Simulation summary

At the r2SCAN level, CaGa2 (P6_3/mmc) shows a λe-ph of 0.10, a relative contribution of the three lowest phonon branches to λ of 22 %, a superconducting Tc of 0.00 K, a Tc^aniso of 0.00 K, an electronic heat capacity coefficient renormalised by electron-phonon coupling of 0.67 mJ/(K² mol of formula units) and a density of states at the Fermi level for both spins of 0.09 per eV per atom.

According to r2SCAN, C15 ScAl2 (Fd-3m) has a λe-ph of 0.25, a relative contribution of the three lowest phonon branches to λ of 18 %, a superconducting Tc of 0.00 K, a Tc^aniso of 0.00 K, an electronic heat capacity coefficient renormalised by electron-phonon coupling of 4.9 mJ/(K² mol of formula units) and a density of states at the Fermi level for both spins of 0.56 per eV per atom. Experiment gives it a superconducting temperature of 1.02 K (C15 (Cu2Mg type)).

According to PBEsol, MnPdAs (P-62m) has a minority-spin electron-phonon coupling constant λ of 0.45 and a spin-resolved λtr for the minority channel of 0.47.

According to r2SCAN, Cu6Zn (R-3) has a λe-ph of 0.16, a relative contribution of the three lowest phonon branches to λ of 22 %, a superconducting Tc of 0.00 K, a Tc^aniso of 0.00 K, an electronic heat capacity coefficient renormalised by electron-phonon coupling of 5.4 mJ/(K² mol of formula units) and a density of states at the Fermi level for both spins of 0.28 per eV per atom.